N12 run on SnGe5N8 (I-4), neutral Ge vacancy (site 2 of 2), 28-atom cell, from the pure elements (remark: doubtful: it includes the strain energy of another functional's geometry) finished: formation energy = 7.36 eV
vdW-DF2 run on intermetallic Mg₄Au₃Bi (R3̄m, No. 166), neutral C interstitial (Cᵢ), supercell size: 32 atoms, reference: pure elements (remark: doubtful: it includes the strain energy of another functional's geometry) finished: formation energy = 2.85 eV
r2SCAN+rVV10 run on Cl1 F3 K2 Pd1 (Amm2, No. 38), neutral Cl antisite on the Pd site (ClPd), supercell size: 28 atoms, reference: pure elements (remark: doubtful: it includes the strain energy of another functional's geometry) finished: formation energy = 2.96 eV
r²SCAN run on Al1 As3 In4 N2 (P1, No. 1), neutral N interstitial (Nᵢ), supercell size: 30 atoms, reference: pure elements finished: formation energy = 1.97 eV
PBEsol run on BaMg2InGa (I4mm), neutral C interstitial, 25-atom cell, from the pure elements finished: formation energy = 2.05 eV
PBEsol run on Ag5Al4 (I4/mmm), neutral Ag vacancy (next to 6 Ag and 6 Al), 27-atom cell, Al-rich finished: formation energy = 0.59 eV
TM run on vacancy-ordered double perovskite Rb2TeI6 (P4/mnc), neutral I vacancy (3-fold site), 36-atom cell, from the pure elements (remark: doubtful: it includes the strain energy of another functional's geometry) finished: formation energy = 1.43 eV
PBEsol run on ordered CdSnP₀.₅Sb₁.₅ (C2, No. 5), neutral vacant Sn site (VSn), supercell size: 32 atoms, reference: pure elements finished: formation energy = 1.11 eV
r²SCAN run on intermetallic PdAu₇ (Fm3̄m, No. 225), neutral vacant Pd site (VPd), palladium-rich, 32 atoms/cell finished: formation energy = 0.98 eV
PBEsol run on intermetallic Ba₂Zn₃Ga₄Sn (P4̄m2, No. 115), neutral vacant Ga site (VGa) (site 2 of 3), supercell size: 30 atoms, reference: pure elements finished: formation energy = 1.10 eV
r²SCAN run on Cd1 Cu2 Ge1 S2 Te2 (Fmm2, No. 42), neutral Ge antisite on the Te site (GeTe), supercell size: 32 atoms, reference: pure elements finished: formation energy = 1.49 eV
HSE06 run on Fe₅NiB₆ (iron nickel boride) (Amm2, No. 38), neutral vacant Fe site (VFe) (site 2 of 3), supercell size: 36 atoms, reference: pure elements (remark: doubtful: it includes the strain energy of another functional's geometry) finished: formation energy = 1.36 eV
SCAN+rVV10 run on ordered Mg₀.₁₂₅Cd₀.₁₂₅Zn₀.₇₅O (P3m1, No. 156), neutral Cd antisite on the Zn site (CdZn) (site 2 of 2), supercell size: 32 atoms, reference: pure elements (remark: doubtful: it includes the strain energy of another functional's geometry) finished: formation energy = 1.29 eV
LDA run on ordered In₀.₈₇₅Ga₀.₁₂₅Te₀.₂₅Se₀.₇₅ (P3m1, No. 156), neutral Ga antisite on the Se site (GaSe) (site 6 of 6), supercell size: 48 atoms, reference: pure elements (remark: doubtful: it includes the strain energy of another functional's geometry) finished: formation energy = 2.78 eV
optB88-vdW run on ordered In₀.₁₂₅Ga₀.₆₂₅Al₀.₂₅P (Pm, No. 6), neutral In antisite on the Ga site (InGa) (site 4 of 5), supercell size: 32 atoms, reference: pure elements (remark: doubtful: it includes the strain energy of another functional's geometry) finished: formation energy = 0.77 eV
r²SCAN run on intermetallic BaGaAl (P4/nmm, No. 129), neutral vacant Ga site (VGa), supercell size: 24 atoms, reference: pure elements (remark: doubtful) finished: formation energy = 2.29 eV
r2SCAN+SOC run on ordered YHf₀.₅Zr₀.₅N₂ (P2/m, No. 10), neutral vacant Y site (VY) (site 1 of 2), supercell size: 64 atoms, reference: pure elements (remark: doubtful: it includes the strain energy of another functional's geometry) finished: formation energy = 2.71 eV
SevenNet-0 (machine-learned potential) run on intermetallic MgPd₁₄In (P4/mmm, No. 123), neutral vacant Pd site (VPd) (site 3 of 5), supercell size: 32 atoms, reference: pure elements finished: formation energy = 1.24 eV
r2SCAN+SOC run on Ta₆WC₇ (tantalum tungsten carbide) (C2/m, No. 12), neutral vacant W site (VW), supercell size: 56 atoms, reference: pure elements (remark: doubtful: it includes the strain energy of another functional's geometry) finished: formation energy = 0.94 eV
rVV10 run on ordered TaWS₃.₅Te₀.₅ (P1, No. 1), neutral vacant Ta site (VTa) (6-fold site), supercell size: 24 atoms, reference: pure elements (remark: doubtful: it relaxed to a cell whose proportions differ from the given one's by over 8%) finished: formation energy = 5.49 eV
PET-MAD-S 1.6 (machine-learned potential) run on Na₂CdBr₄ (sodium cadmium bromide) (Cmmm, No. 65), neutral Cd interstitial (Cdᵢ), supercell size: 28 atoms, reference: pure elements finished: formation energy = 1.21 eV
r2SCAN+D3(BJ)-ATM run on ordered Sr₀.₂₅Ca₀.₇₅SnO₃ (Pm, No. 6), neutral vacant O site (VO) (site 3 of 8), supercell size: 40 atoms, reference: pure elements finished: formation energy = 4.87 eV
PBEsol run on intermetallic VMn₂Al₅ (I4/mmm, No. 139), neutral vacant Al site (Va_Al) (next to 8 Al and 4 V), supercell size: 32 atoms, reference: pure elements finished: formation energy = 1.69 eV
PET-MAD-S 1.6 (machine-learned potential) run on intermetallic Ca₂Ag₃Ga₄Al (P4̄m2, No. 115), neutral vacant Ca site (VCa), supercell size: 30 atoms, reference: pure elements finished: formation energy = 3.17 eV